r2SCAN+U gives NiSiF6 (P-31c) a mean Bader basin volume (Ni) of 8.9 Å³, a mean Bader basin volume (Si) of 2.3 Å³ and a mean Bader basin volume (F) of 11.9 Å³.
r2SCAN predicts that Li6CeU2N6 (P-3) has a magnetisation of 0.26 T and a spin polarisation at Fermi level of 100 %.